DFT results

formula  space group  case  method  remark  result
alpha-molybdenum diboride  -  C at the B position (C_B), substituted fraction x = 1/16  TPSS  -  mean density of states in a window of roughly ±0.4 eV centred on EF 0.464 states/eV per atom
silver tetracyanoborate (AgBC4N4)  P-43m, #215  Cr at the Ag position (Cr_Ag), substituted fraction x = 1/4  r²SCAN  doubtful  maximum local spin moment 3.393 μ_B
Hf2CN  R3m  neutral Hf vacancy (next to 1 C and 3 N), 28-atom cell, from the pure elements  MACE-MPA-0 (machine-learned potential)  -  formation energy 2.71 eV
rubidium tetrabromoaurate (RbAuBr4)  P21/c, #14  (001) slab, 4.4 Å thick film  HSE  -  ionization potential (IP) 7.28 eV